Simulation summary

DFT (PBEsol) gives an adsorbed aluminum cluster of 4 atoms on the clean Ta-terminated θ-TaN(0001) surface (lowest in energy among the heaped or upright isomers) a closest Al···Al contact within the cluster of 2.54 angstrom, a minimum distance to surface Ta atoms of 2.64 angstrom, a cluster net charge from Bader analysis of 0.49 e, a Hirshfeld-partitioned net spin moment on the supported cluster of 0.0 μ_B and an E_adh (vs. isolated cluster at its as-adsorbed geometry, positive if bound) of 9.76 eV. r²SCAN+rVV10 predicts that a 2-atom Al cluster on the bare, p(2×2)-reconstructed Si(100) surface with buckled dimers (most favorable lying-down configuration) has a closest Al···Al contact within the cluster of 2.67 angstrom, a minimum distance to surface Si atoms of 2.45 angstrom, a cluster net charge from Bader analysis of 2.23 e, a Hirshfeld-partitioned net spin moment on the supported cluster of 0.0 μ_B and an E_adh (vs. isolated cluster at its as-adsorbed geometry, positive if bound) of 6.23 eV.